Measurements on BP (F-43m) find a band gap of 2.0 eV (298 K). HSE03 predicts that wurtzite BP in P63mc has a calculated band gap Eg of 1.5 eV.

HSEsol+SOC predicts that hexagonal HfTiOS in P63mc has a calculated band gap Eg of 0.0 eV.